CaLiPd (Pnma) by GGA-PBEsol -> theoretical density 4.19 g/cm³, Fermi-level density of states 0.39 per eV per atom
KNbSe2 (P63/mmc) by r²SCAN -> theoretical density 5.25 g/cm³, formation energy ΔE<sub>cp</sub> relative to the most competing phases 28 meV atom⁻¹, atomisation energy per atom 4.27 eV/atom